Simulation summary

| Crystal | Space group | Functional | Optical dielectric constant (real part, 633 nm) | Optical dielectric constant (imaginary part, 633 nm) |
|---|---|---|---|---|
| Y$_{4}$P$_{3}$Se | I4/mmm | r2SCAN meta-GGA | 7.9 | 4.9 |